First-principles data

When an O atom (bonded to 2 Si at 1.62 Å with an angle of 146°; 2.5 Å into the amorphous SiO2 from the Si/SiO2 interface at the channel's upper face) in a stack of HfO2/SiO2 on Si(001) is calculated with HSE06 (remark: one small model of the interface), the net charge on O from ground-state IAO population analysis is -0.92 e.

When an O atom (bonded to 2 Hf at 2.02 to 2.37 Å and 1 Zr at 2.05 Å; 4.2 Å from the defect's centre; 2.9 Å into the orthorhombic Hf0.5Zr0.5O2 from the interface) at interstitial H (charge -1; 4.1 Å into the orthorhombic Hf0.5Zr0.5O2 from the interface) in a stack of o-Hf0.5Zr0.5O2(100) on a-SiO2 is calculated with HSE06 (remark: one small model of the interface; the alloy is an ordered stand-in), the net charge on O from ground-state IAO population analysis is -0.77 e.

We ran HSE06 on an O atom (bonded to 2 Si at 1.62 to 1.64 Å with an angle of 124°; 6.2 Å into the amorphous SiO2 from the interface) in a stack of a-La2O3/a-SiO2 stack (remark: one small model of the interface) and found that its net charge on O from ground-state IAO population analysis is -0.92 e.

We ran HSE06 on an O atom (bonded to 1 Si at 1.69 Å and 2 Al at 1.83 to 1.90 Å; 1.0 Å into the amorphous Al2O3 from the interface) in a stack of Si(001) with an overlayer of Al2O3 (remark: one small model of the interface) and found that its net charge on O from ground-state IAO population analysis is -0.87 e.